Simulation summary

With r²SCAN+rVV10, we obtain for a surface Co atom (bonded to 9 Co, and to O of the adsorbate; 0.1 Å above the adsorbate-free surface's top heavy atom; one of 2 alike) beside intact adsorbed MeCHO on bare Co(0001) (coverage 1.19 per nm²) a shortest Co–Co bond length of 2.42 Å, a longest Co-Co bond distance of 2.56 Å and a cobalt–oxygen bond distance to the adsorbate of 2.02 Å.